Calculated properties

Compound  Space group  System  Theory  Density of electronic states g(E) within roughly 0.2 eV on either side of the Fermi level [states/eV per atom]
TiTaIr2 (110) surface  P4/mmm, No. 123  film 4.1 angstroms in thickness  LDA  1.077